DFT results

a regular O atom (as a self-trapping site) near the interface of amorphous HfO2 on amorphous In3GaZn2O8, 4.3 Å into the amorphous In3GaZn2O8 from interface 2, at a site bonded to 3 In / DFT (r2SCAN) (remark: one site in one model; shallow levels aren't counted) / charge state stable throughout the band gap of amorphous In3GaZn2O8: 0.00 e